Calculated properties

Q: What does r2SCAN with spin–orbit coupling + Boltzmann transport with a constant relaxation time give for PtCaSi [P2₁3] (r²SCAN geometry) (remark: the same calculation in r2SCAN missed its lab check on Hall coefficients for a constant mean free path)?
A: The ordinary weak-field Hall coefficient at 295 K (negative if electron-like) is 10.3 ×10⁻¹⁰ m³/C.

Task: estimate the r2SCAN + Boltzmann transport with a constant relaxation time result for cubic antiperovskite AuCa₃N (r²SCAN geometry) (remark: this method missed its lab check on Hall coefficients for a constant mean free path; the mean Hall coefficient's sign depends on the scattering that is assumed).
Answer: ordinary weak-field Hall coefficient at 295 K (negative if electron-like) 0.964 ×10⁻¹⁰ m³/C

Q: What does PBEsol + Boltzmann transport with a constant relaxation time give for RuTaTe₄ [Pmn2₁] (structure optimized with r2SCAN, axes chosen so that c > b > a) (remark: the same calculation in r2SCAN missed its lab check on Hall coefficients for a constant mean free path; without dispersion, so weakly bound layers or chains may lie too far apart; a component's sign depends on the scattering that is assumed; so anisotropic that a polycrystal's value can lie far from the mean)?
A: The ordinary weak-field Hall coefficient at 295 K (negative if electron-like) (field along a) is 61.0 ×10⁻¹⁰ m³/C, the ordinary weak-field Hall coefficient at 295 K (negative if electron-like) (field along b) is 17.2 ×10⁻¹⁰ m³/C, the ordinary weak-field Hall coefficient at 295 K (negative if electron-like) (field along c) is 5.35 ×10⁻¹⁰ m³/C and the ordinary weak-field Hall coefficient at 295 K (negative if electron-like) (averaged over directions) is 27.8 ×10⁻¹⁰ m³/C.

Q: What does PBEsol + Boltzmann transport with a constant mean free path give for CsCl-type RhHf (r²SCAN geometry) (remark: the same calculation in r2SCAN missed its lab check; the lattice has imaginary phonons at 295 K in one or more functionals)?
A: The ordinary weak-field Hall coefficient at 295 K (negative if electron-like) is -0.903 ×10⁻¹⁰ m³/C.

Q: What does r2SCAN + Boltzmann transport with a constant mean free path give for L21 InPd₂Sc (r²SCAN geometry) (remark: this method missed its lab check; the lattice has imaginary phonons at 295 K in one or more functionals)?
A: The ordinary weak-field Hall coefficient at 295 K (negative if electron-like) is 0.995 ×10⁻¹⁰ m³/C.

Q: What does PBEsol + Boltzmann transport with a constant mean free path give for NbRhSi [Pnma] (r2SCAN structure, axes b < a < c) (remark: the same calculation in r2SCAN missed its lab check; the mean Hall coefficient's sign depends on the scattering that is assumed)?
A: The ordinary weak-field Hall coefficient at 295 K (negative if electron-like) (field along a) is 6.31 ×10⁻¹⁰ m³/C, the ordinary weak-field Hall coefficient at 295 K (negative if electron-like) (field along b) is 10.6 ×10⁻¹⁰ m³/C, the ordinary weak-field Hall coefficient at 295 K (negative if electron-like) (field along c) is -4.68 ×10⁻¹⁰ m³/C and the ordinary weak-field Hall coefficient at 295 K (negative if electron-like) (averaged over directions) is 4.06 ×10⁻¹⁰ m³/C.

Q: What does PBEsol + Boltzmann transport with a constant relaxation time give for C15 Bi₂Rb (r²SCAN geometry) (remark: the same calculation in r2SCAN missed its lab check on Hall coefficients for a constant mean free path; without dispersion, so weakly bound layers or chains may lie too far apart)?
A: The ordinary weak-field Hall coefficient at 295 K (negative if electron-like) is -0.420 ×10⁻¹⁰ m³/C.

Task: estimate the LAK + Boltzmann transport with a constant mean free path result for ZnNi₃B₂ [C2/m] (structure optimized with r2SCAN, axes chosen so that a > c > b) (remark: the same calculation in r2SCAN missed its lab check).
Answer: ordinary weak-field Hall coefficient at 295 K (negative if electron-like) (averaged over directions) 0.261 ×10⁻¹⁰ m³/C

Q: What does LAK + Boltzmann transport with a constant relaxation time give for Ni₆Si₂B [P6̄2m] (r²SCAN geometry) (remark: the same calculation in r2SCAN missed its lab check on Hall coefficients for a constant mean free path; so anisotropic that a polycrystal's value can lie far from the mean)?
A: The ordinary weak-field Hall coefficient at 295 K (negative if electron-like) (field along a) is 1.59 ×10⁻¹⁰ m³/C, the ordinary weak-field Hall coefficient at 295 K (negative if electron-like) (field along c) is -1.82 ×10⁻¹⁰ m³/C and the ordinary weak-field Hall coefficient at 295 K (negative if electron-like) (averaged over directions) is 0.453 ×10⁻¹⁰ m³/C.

Task: estimate the LAK + Boltzmann transport with a constant mean free path result for GaPtZr [P6̄2m] (r²SCAN geometry) (remark: the same calculation in r2SCAN missed its lab check; so anisotropic that a polycrystal's value can lie far from the mean; numerically unsure, as it hardly conducts in one direction).
Answer: ordinary weak-field Hall coefficient at 295 K (negative if electron-like) (field along a) 0.141 ×10⁻¹⁰ m³/C, ordinary weak-field Hall coefficient at 295 K (negative if electron-like) (field along c) -21.5 ×10⁻¹⁰ m³/C and ordinary weak-field Hall coefficient at 295 K (negative if electron-like) (averaged over directions) -7.08 ×10⁻¹⁰ m³/C

Task: estimate the LAK + Boltzmann transport with a constant mean free path result for Ru7B3 [P63mc] (r2SCAN structure) (remark: the same calculation in r2SCAN missed its lab check).
Answer: ordinary weak-field Hall coefficient at 295 K (negative if electron-like) (field along a) 0.825 ×10⁻¹⁰ m³/C, ordinary weak-field Hall coefficient at 295 K (negative if electron-like) (field along c) 5.70 ×10⁻¹⁰ m³/C and ordinary weak-field Hall coefficient at 295 K (negative if electron-like) (averaged over directions) 2.45 ×10⁻¹⁰ m³/C

Task: estimate the r2SCAN + Boltzmann transport with a constant relaxation time result for PdTa₂Se₆ [C2/m] (structure optimized with r2SCAN, axes chosen so that a > c > b) (remark: this method missed its lab check on Hall coefficients for a constant mean free path; without dispersion, so weakly bound layers or chains may lie too far apart; the mean Hall coefficient's sign depends on the scattering that is assumed; so anisotropic that a polycrystal's value can lie far from the mean; numerically unsure, as it hardly conducts in one direction).
Answer: ordinary weak-field Hall coefficient at 295 K (negative if electron-like) (averaged over directions) 27.1 ×10⁻¹⁰ m³/C

Q: What does RPBE + Boltzmann transport with electron-phonon scattering give for body-centered cubic potassium metal (remark: the same calculation in r2SCAN missed its lab check on Hall coefficients for a constant mean free path)?
A: The ordinary weak-field Hall coefficient at 295 K (negative if electron-like) is -5.01 ×10⁻¹⁰ m³/C and the phonon-limited Hall mobility at 295 K is 66 cm²/(V s).

Q: What does PBEsol + Boltzmann transport with a constant relaxation time give for Ni₅Sb₂ [C2/m] (structure optimized with r2SCAN, axes chosen so that a > c > b) (remark: the same calculation in r2SCAN missed its lab check on Hall coefficients for a constant mean free path; the mean Hall coefficient's sign depends on the scattering that is assumed)?
A: The ordinary weak-field Hall coefficient at 295 K (negative if electron-like) (averaged over directions) is 0.435 ×10⁻¹⁰ m³/C.

Task: estimate the LAK + Boltzmann transport with a constant mean free path result for AlNiZr [P6̄2m] (r²SCAN geometry) (remark: the same calculation in r2SCAN missed its lab check; so anisotropic that a polycrystal's value can lie far from the mean).
Answer: ordinary weak-field Hall coefficient at 295 K (negative if electron-like) (field along a) 0.415 ×10⁻¹⁰ m³/C, ordinary weak-field Hall coefficient at 295 K (negative if electron-like) (field along c) 103 ×10⁻¹⁰ m³/C and ordinary weak-field Hall coefficient at 295 K (negative if electron-like) (averaged over directions) 34.6 ×10⁻¹⁰ m³/C

Task: estimate the PBEsol + Boltzmann transport with a constant mean free path result for lutetium nickel borocarbide [I4/mmm] (r²SCAN geometry) (remark: the same calculation in r2SCAN missed its lab check).
Answer: ordinary weak-field Hall coefficient at 295 K (negative if electron-like) (field along a) -2.67 ×10⁻¹⁰ m³/C, ordinary weak-field Hall coefficient at 295 K (negative if electron-like) (field along c) -3.08 ×10⁻¹⁰ m³/C and ordinary weak-field Hall coefficient at 295 K (negative if electron-like) (averaged over directions) -2.81 ×10⁻¹⁰ m³/C

Task: estimate the LAK + Boltzmann transport with a constant mean free path result for MoIr3 [P63/mmc] (r2SCAN structure) (remark: the same calculation in r2SCAN missed its lab check; a component's sign depends on the scattering that is assumed).
Answer: ordinary weak-field Hall coefficient at 295 K (negative if electron-like) (field along a) -0.406 ×10⁻¹⁰ m³/C, ordinary weak-field Hall coefficient at 295 K (negative if electron-like) (field along c) 1.87 ×10⁻¹⁰ m³/C and ordinary weak-field Hall coefficient at 295 K (negative if electron-like) (averaged over directions) 0.354 ×10⁻¹⁰ m³/C

Q: What does PBEsol + Boltzmann transport with electron-phonon scattering give for Zr₂Mg [R3̄m] (remark: the same calculation in r2SCAN missed its lab check on Hall coefficients for a constant mean free path; so anisotropic that a polycrystal's value can lie far from the mean; the functionals disagree on the Hall coefficient's sign)?
A: The ordinary weak-field Hall coefficient at 295 K (negative if electron-like) (field along a) is 2.97 ×10⁻¹⁰ m³/C, the ordinary weak-field Hall coefficient at 295 K (negative if electron-like) (field along c) is -3.78 ×10⁻¹⁰ m³/C, the ordinary weak-field Hall coefficient at 295 K (negative if electron-like) (averaged over directions) is 0.719 ×10⁻¹⁰ m³/C and the phonon-limited Hall mobility at 295 K (from the means over directions) is 1.5 cm²/(V s).

Task: estimate the r2SCAN + Boltzmann transport with a constant relaxation time result for Rh2Ge [Pnma] (r2SCAN structure, axes b < a < c) (remark: this method missed its lab check on Hall coefficients for a constant mean free path).
Answer: ordinary weak-field Hall coefficient at 295 K (negative if electron-like) (field along a) 2.38 ×10⁻¹⁰ m³/C, ordinary weak-field Hall coefficient at 295 K (negative if electron-like) (field along b) -1.10 ×10⁻¹⁰ m³/C, ordinary weak-field Hall coefficient at 295 K (negative if electron-like) (field along c) -4.38 ×10⁻¹⁰ m³/C and ordinary weak-field Hall coefficient at 295 K (negative if electron-like) (averaged over directions) -1.03 ×10⁻¹⁰ m³/C

Task: estimate the HSE06 + Boltzmann transport with a constant relaxation time result for InNi₂Zr₂ [P4/mbm] (r²SCAN geometry) (remark: the same calculation in r2SCAN missed its lab check on Hall coefficients for a constant mean free path; so anisotropic that a polycrystal's value can lie far from the mean).
Answer: ordinary weak-field Hall coefficient at 295 K (negative if electron-like) (field along a) 3.43 ×10⁻¹⁰ m³/C, ordinary weak-field Hall coefficient at 295 K (negative if electron-like) (field along c) 10.9 ×10⁻¹⁰ m³/C and ordinary weak-field Hall coefficient at 295 K (negative if electron-like) (averaged over directions) 5.92 ×10⁻¹⁰ m³/C

Q: What does LAK + Boltzmann transport with a constant mean free path give for AuCd3 [P63cm] (r2SCAN structure) (remark: the same calculation in r2SCAN missed its lab check)?
A: The ordinary weak-field Hall coefficient at 295 K (negative if electron-like) (field along a) is 3.13 ×10⁻¹⁰ m³/C, the ordinary weak-field Hall coefficient at 295 K (negative if electron-like) (field along c) is -2.41 ×10⁻¹⁰ m³/C and the ordinary weak-field Hall coefficient at 295 K (negative if electron-like) (averaged over directions) is 1.28 ×10⁻¹⁰ m³/C.

Q: What does HSE06 + Boltzmann transport with a constant mean free path give for face-centered cubic lanthanum metal (r²SCAN geometry) (remark: the same calculation in r2SCAN missed its lab check; the structure isn't fully relaxed; the lattice has imaginary phonons at 295 K in one or more functionals)?
A: The ordinary weak-field Hall coefficient at 295 K (negative if electron-like) is 0.533 ×10⁻¹⁰ m³/C.

Q: What does r2SCAN + Boltzmann transport with a constant relaxation time give for Os₂BaP₂ [I4/mmm] (r²SCAN geometry) (remark: this method missed its lab check on Hall coefficients for a constant mean free path; so anisotropic that a polycrystal's value can lie far from the mean)?
A: The ordinary weak-field Hall coefficient at 295 K (negative if electron-like) (field along a) is 2.75 ×10⁻¹⁰ m³/C, the ordinary weak-field Hall coefficient at 295 K (negative if electron-like) (field along c) is -5.54 ×10⁻¹⁰ m³/C and the ordinary weak-field Hall coefficient at 295 K (negative if electron-like) (averaged over directions) is -0.009 ×10⁻¹⁰ m³/C.

Task: estimate the r2SCAN with spin–orbit coupling + Boltzmann transport with a constant relaxation time result for BiZr [Cmcm] (structure optimized with r2SCAN, axes chosen so that c > b > a) (remark: the same calculation in r2SCAN missed its lab check on Hall coefficients for a constant mean free path).
Answer: ordinary weak-field Hall coefficient at 295 K (negative if electron-like) (field along a) 7.64 ×10⁻¹⁰ m³/C, ordinary weak-field Hall coefficient at 295 K (negative if electron-like) (field along b) 10.2 ×10⁻¹⁰ m³/C, ordinary weak-field Hall coefficient at 295 K (negative if electron-like) (field along c) -0.657 ×10⁻¹⁰ m³/C and ordinary weak-field Hall coefficient at 295 K (negative if electron-like) (averaged over directions) 5.74 ×10⁻¹⁰ m³/C

Task: estimate the PBEsol + Boltzmann transport with a constant mean free path result for padmaite (PdBiSe) (r²SCAN geometry) (remark: the same calculation in r2SCAN missed its lab check; the mean Hall coefficient's sign depends on the scattering that is assumed).
Answer: ordinary weak-field Hall coefficient at 295 K (negative if electron-like) 6.79 ×10⁻¹⁰ m³/C

Q: What does HSE06 + Boltzmann transport with a constant relaxation time give for Cu2Cd Laves phase [P63/mmc] (r2SCAN structure) (remark: the same calculation in r2SCAN missed its lab check on Hall coefficients for a constant mean free path)?
A: The ordinary weak-field Hall coefficient at 295 K (negative if electron-like) (field along a) is -2.28 ×10⁻¹⁰ m³/C, the ordinary weak-field Hall coefficient at 295 K (negative if electron-like) (field along c) is -1.91 ×10⁻¹⁰ m³/C and the ordinary weak-field Hall coefficient at 295 K (negative if electron-like) (averaged over directions) is -2.16 ×10⁻¹⁰ m³/C.

Task: estimate the r2SCAN with spin–orbit coupling + Boltzmann transport with a constant mean free path result for Zn₂La [Imma] (r²SCAN geometry, a < c < b setting) (remark: the same calculation in r2SCAN missed its lab check).
Answer: ordinary weak-field Hall coefficient at 295 K (negative if electron-like) (field along a) 0.059 ×10⁻¹⁰ m³/C, ordinary weak-field Hall coefficient at 295 K (negative if electron-like) (field along b) -2.19 ×10⁻¹⁰ m³/C, ordinary weak-field Hall coefficient at 295 K (negative if electron-like) (field along c) 4.71 ×10⁻¹⁰ m³/C and ordinary weak-field Hall coefficient at 295 K (negative if electron-like) (averaged over directions) 0.859 ×10⁻¹⁰ m³/C

Task: estimate the RPBE + Boltzmann transport with electron-phonon scattering result for SnCuLi₂ [F4̄3m] (remark: the same calculation in r2SCAN missed its lab check on Hall coefficients for a constant mean free path).
Answer: ordinary weak-field Hall coefficient at 295 K (negative if electron-like) 2.24 ×10⁻¹⁰ m³/C and phonon-limited Hall mobility at 295 K 26 cm²/(V s)

Q: What does LAK + Boltzmann transport with a constant relaxation time give for hcp Pb [P63/mmc] (r2SCAN structure) (remark: the same calculation in r2SCAN missed its lab check on Hall coefficients for a constant mean free path; a component's sign depends on the scattering that is assumed)?
A: The ordinary weak-field Hall coefficient at 295 K (negative if electron-like) (field along a) is -0.090 ×10⁻¹⁰ m³/C, the ordinary weak-field Hall coefficient at 295 K (negative if electron-like) (field along c) is 0.182 ×10⁻¹⁰ m³/C and the ordinary weak-field Hall coefficient at 295 K (negative if electron-like) (averaged over directions) is 0.000 ×10⁻¹⁰ m³/C.

Q: What does r2SCAN with spin–orbit coupling + Boltzmann transport with a constant mean free path give for AlY₂Ge₃ [Pnma] (r²SCAN meta-GGA geometry, axes labelled c, a, b from longest to shortest) (remark: the same calculation in r2SCAN missed its lab check; a component's sign depends on the scattering that is assumed; so anisotropic that a polycrystal's value can lie far from the mean)?
A: The ordinary weak-field Hall coefficient at 295 K (negative if electron-like) (field along a) is -6.10 ×10⁻¹⁰ m³/C, the ordinary weak-field Hall coefficient at 295 K (negative if electron-like) (field along b) is -1.17 ×10⁻¹⁰ m³/C, the ordinary weak-field Hall coefficient at 295 K (negative if electron-like) (field along c) is 6.42 ×10⁻¹⁰ m³/C and the ordinary weak-field Hall coefficient at 295 K (negative if electron-like) (averaged over directions) is -0.284 ×10⁻¹⁰ m³/C.

Q: What does PBEsol + Boltzmann transport with a constant mean free path give for Ga₃RuY [Pm3̄m] (r²SCAN geometry) (remark: the same calculation in r2SCAN missed its lab check; the mean Hall coefficient's sign depends on the scattering that is assumed)?
A: The ordinary weak-field Hall coefficient at 295 K (negative if electron-like) is 2.47 ×10⁻¹⁰ m³/C.

Task: estimate the PBEsol + Boltzmann transport with a constant relaxation time result for SrAu5 [P6/mmm] (r2SCAN structure) (remark: the same calculation in r2SCAN missed its lab check on Hall coefficients for a constant mean free path).
Answer: ordinary weak-field Hall coefficient at 295 K (negative if electron-like) (field along a) -0.375 ×10⁻¹⁰ m³/C, ordinary weak-field Hall coefficient at 295 K (negative if electron-like) (field along c) -2.41 ×10⁻¹⁰ m³/C and ordinary weak-field Hall coefficient at 295 K (negative if electron-like) (averaged over directions) -1.05 ×10⁻¹⁰ m³/C